Within r2SCAN, Ni8Ir2Ge(51-1) (#12) is found to have an electron work function of 5.09 eV.
Within r2SCAN+rVV10, the (130) surface of Sr3Pd2Ga9 (Immm) is found to have an electron work function of 3.64 eV.
BaGe7N10(010) (#7) was studied in r2SCAN+rVV10 (remark: a learned potential puts a cut that couldn't be used 0.27 J/m² lower), where its EA (semi-local DFT) equals 3.07 eV and its semi-local DFT ionization potential (IP) equals 5.97 eV.
SmNiSi3 (I4mm) was studied in r2SCAN, where its formation energy from the elements equals -0.64 eV per atom.
Cd2SnO4 (cadmium stannate) (#148) was studied in r2SCAN, where its G equals 21 GPa and its Young modulus equals 59 GPa.
Y2RhZn (#11) was studied in r2SCAN, where its magnetization M equals 0.00 μB per atom.
SrPbO2 (Pmmn) was studied in r2SCAN+rVV10, where its crystal density equals 6.53 g/cm³, its formation energy with respect to competing phases equals 120 meV atom⁻¹ and its cohesive energy equals 4.72 eV per atom.
Ni3Pt2 (#65) was studied in r2SCAN, where its maximum local magnetic moment equals 0.98 Bohr magnetons, its magnetization equals 0.63 T, its magnitude of the spin polarization at the Fermi level equals 67 % and its energy gain of the FM state over the most stable alternative spin configuration equals 32 meV per magnetic atom.
Within r2SCAN+rVV10, calibrated, PtSnSe (P213) (element: Sn) is found to have an IS (119Sn) of 1.97 mm/s.
Within HSE06, Ba2SiS4 (Pnma) is found to have a theoretical energy band gap of 4.08 eV.
ZnIn2GeN4 (I-42m) was studied in HSE06, where its theoretical direct band gap equals 1.54 eV.
The (0001) surface of BaAl2O(BO3)2 (R32) (another cut) was studied in r2SCAN (remark: may be polar), where its surface energy per unit area equals 2.22 J/m2.
Cs2ZnOs(CN)6 (#225) was studied in r2SCAN, where its formation energy from the elements equals -0.26 eV per atom.
Within r2SCAN, rock-salt LaSe (Fm-3m) is found to have a crystal density of 6.36 g/cm³, a formation energy with respect to competing phases of -113 meV atom⁻¹, a cohesive energy of 5.49 eV per atom and a density of states at the Fermi level of 0.63 per eV per atom. When it is measured, the cohesive energy is 1062 kJ/mol (extrapolated to 0 K from high temperature, Knudsen effusion mass spectrometry).
Within r2SCAN, the (20-21) surface of InZr4N3 (P63/mmc) is found to have a surface energy per unit area of 1.94 J/m2.
Within HSE06+D3, AgIn3Sb2Te2 (#42) is found to have a theoretical direct band gap of 0.64 eV, a theoretical energy gap including spin-orbit interaction of 0.44 eV, a crystal density of 5.98 g/cm³ and a formation energy with respect to competing phases of 52 meV atom⁻¹.
Within optB86b-vdW, Na2PdSe2 (#36) is found to have a V/N of 22.4 Å³ per atom.
Within RPBE, ScIn2(131) (#65) is found to have a hydrogen adsorption energy calculated with the RPBE functional of -0.48 eV.
NpNbO4 (#15) was studied in HSE06, where its theoretical direct band gap equals 1.76 eV.
Within DD-r2SCANH with spin-orbit coupling, SbPO2F6 (P-1) is found to have an excess of the smallest direct bandgap over the fundamental bandgap at the DD-r2SCANH level of 0.05 eV.
Within r2SCAN+rVV10, TiS3 (titanium trisulfide) (#11) is found to have an area-normalized exfoliation energy of 22.2 meV/Å² and an exfoliation energy without dispersion correction of 5.2 meV/Å².
Within r2SCAN, LaNi2Si (#63) is found to have a formation energy from the elements of -0.62 eV per atom.
BiCu3Se4 (#121) was studied in r2SCAN+rVV10, where its crystal density equals 6.45 g/cm³, its formation energy with respect to competing phases equals 50 meV atom⁻¹, its cohesive energy equals 3.43 eV per atom and its density of states at the Fermi level equals 0.55 per eV per atom.
ZrOSe (#198) was studied in HSE06 with spin-orbit coupling where it matters, over all directions, where its m_e* equals 0.98 m0.
Within the study of a defect (r2SCAN, against HSE06's band edges), a Cr_{Y} center in La3YO6 (#148) is found to have a mid-gap defect formation energy in the most favourable chemical-potential limit of 0.92 eV.
Within r2SCAN, GaAl31N32 (#215) is found to have a formation energy from the elements of -1.58 eV per atom.
Within r2SCAN, Ba6VO8 (#225) is found to have a V/N of 20.1 Å³ per atom.
Within HSE06, HfZr2N4 (#63) is found to have a theoretical energy band gap of 0.72 eV.
Sr3TaO6 (#14) was studied in HSE06, where its theoretical energy band gap equals 0.33 eV.
Hf2Ga3C4 (#194) was studied in r2SCAN, where its crystal density equals 9.29 g/cm³, its formation energy with respect to competing phases equals 282 meV atom⁻¹, its cohesive energy equals 5.95 eV per atom and its density of states at the Fermi level equals 0.11 per eV per atom.
Co3AlSi5 (#44) was studied in r2SCAN, where its magnetization M equals 0.00 μB per atom.
YFe (Cmcm) was studied in r2SCAN, where its formation energy from the elements equals 0.12 eV per atom.